DFT results

- a-SiO2 (4.1 OH/nm²), MoCl5 adsorbed on a full inhibitor layer of tris(dimethylamino)(methyl)silane (bound by SiMe(NMe2)3 + H* → SiC5H15N2* + C2H7N; 1.4 per nm²), 1.45 nm² cell: HSE06-D3(BJ)//r2SCAN+rVV10 (remark: not checked against measurements; its electronic state is in doubt; one patch of a glass that a learned potential made; the adsorbed precursor is ionized, so this holds only at about one per cell; the slab has a lower form) molecular adsorption energy (negative if bound) -0.73 eV
- bare Cu(111), tetrakis(dimethylamido)hafnium adsorbed on a full inhibitor layer of 1,2,4-triazole (bound by triazole → C2H2N3* + ½ H2; 5.4 per nm²), 1.48 nm² cell: r2SCAN+rVV10 (remark: not checked against measurements) molecular adsorption energy (negative if bound) -1.95 eV
- a-HfO2 (6.7 OH/nm²), dimethylbis(methylcyclopentadienyl)hafnium adsorbed on a full inhibitor layer of bis(dimethylamino)dimethylsilane (bound by SiMe2(NMe2)2 + H* → SiC4H12N* + C2H7N; 1.7 per nm²), less one molecule per cell,, 1.19 nm² cell: r2SCAN+rVV10 (remark: not checked against measurements; one patch of a glass that a learned potential made) molecular adsorption energy (negative if bound) -1.31 eV
- clean TiN(100), 1-octanethiol adsorbed, 1.78 nm² cell: RPBE//r2SCAN+rVV10 (remark: not checked against measurements) molecular adsorption energy (negative if bound) 0.47 eV
- bare W(110) slab, bis(ethylbenzene)molybdenum adsorbed on a full inhibitor layer of 3-hexyne (bound by hexyne → C6H9* + ½ H2; 3.4 per nm²), 1.48 nm² cell: r2SCAN+rVV10 (remark: not checked against measurements; a structure isn't fully relaxed) molecular adsorption energy (negative if bound) -0.85 eV
- bare Mo(110) slab, MoO2Br2 adsorbed on a full inhibitor layer of bis(dimethylamino)dimethylsilane (bound by SiMe2(NMe2)2 → SiC6H17N2* + ½ H2; 2.0 per nm²), 1.54 nm² cell: rev-vdW-DF2//r2SCAN+rVV10 (remark: not checked against measurements; it binds more strongly between the inhibitors; the adsorbed precursor is ionized, so this holds only at about one per cell) molecular adsorption energy (negative if bound) -1.24 eV
- bare Si0.5Ge0.5(100), with buckled dimers (p(2×2)), GeCl4 adsorbed, 1.22 nm² cell: optB88-vdW//r2SCAN+rVV10 (remark: not checked against measurements; one random arrangement of the alloy) molecular adsorption energy (negative if bound) -0.59 eV
- a-Al2O3 (7.2 OH/nm²), CF3C2H4SH adsorbed, 1.11 nm² cell: rev-vdW-DF2//r2SCAN+rVV10 (remark: not checked against measurements; one patch of a glass that a learned potential made; the slab has a lower form) molecular adsorption energy (negative if bound) -0.85 eV
- w-CoO(0001) with a bridging OH density of 5.7 × 10¹⁴ cm⁻² (Co native oxide model), tetrakis(dimethylamido)hafnium adsorbed on a full inhibitor layer of aniline (bound by aniline + OH* → C6H6N* + H2O; 3.6 per nm²), less one molecule per cell,, 1.40 nm² cell: r2SCAN+rVV10 (remark: not checked against measurements; includes a rearrangement of the surface) molecular adsorption energy (negative if bound) -1.02 eV
- a-Si3N4 with an areal density of 4.3 per nm² for NH2 and 4.3 per nm² for NH, MoO2Cl2 adsorbed on a full inhibitor layer of acetylacetone (enol) (bound by Hacac + NH2* → C5H7O2* + NH3; 3.4 per nm²), 1.16 nm² cell: r2SCAN+rVV10 (remark: not checked against measurements; one patch of a glass that a learned potential made; the slab has a lower form) molecular adsorption energy (negative if bound) -1.01 eV
- bare Ru(0001) slab, tricarbonyl(trimethylenemethane)ruthenium adsorbed on a full inhibitor layer of 3-hexyne (bound by hexyne → C6H9* + ½ H2; 3.2 per nm²), less one molecule per cell,, 1.57 nm² cell: optB88-vdW//r2SCAN+rVV10 (remark: not checked against measurements) molecular adsorption energy (negative if bound) -0.61 eV
- monoclinic ZrO2(-111), hydroxylated (4.5 bridging OH per nm²), bis(dimethylamino)dimethylsilane adsorbed, 1.33 nm² cell: optB88-vdW//r2SCAN+rVV10 (remark: not checked against measurements; includes a rearrangement of the surface) molecular adsorption energy (negative if bound) -1.58 eV
- a-TiO2 (4.1 OH/nm²), bis(ethylcyclopentadienyl)ruthenium adsorbed on a full inhibitor layer of 3-hexyne (bound by hexyne + H* → C6H11*; 2.7 per nm²), less one molecule per cell,, 1.46 nm² cell: HSE06-D3(BJ)//r2SCAN+rVV10 (remark: not checked against measurements; one patch of a glass that a learned potential made) molecular adsorption energy (negative if bound) -1.18 eV
- Cu2O(100) with bridging OH at an areal density of 5.6/nm², standing in for copper's native oxide, tricarbonyl(trimethylenemethane)ruthenium adsorbed on a full inhibitor layer of acetylacetone (enol) (bound by Hacac + OH* → C5H7O2* + H2O; 2.8 per nm²), less one molecule per cell,, 1.43 nm² cell: optB88-vdW//r2SCAN+rVV10 (remark: not checked against measurements) molecular adsorption energy (negative if bound) -0.80 eV
- Ge(100)-(2×1), with one H on each dimer atom, BCl3 adsorbed, 1.28 nm² cell: rev-vdW-DF2//r2SCAN+rVV10 (remark: not checked against measurements) molecular adsorption energy (negative if bound) -0.28 eV